First-principles data

GaB7N4P4 (Pmm2) was studied in rev-vdW-DF2, where its average volume per atom equals 13 Å³ per atom.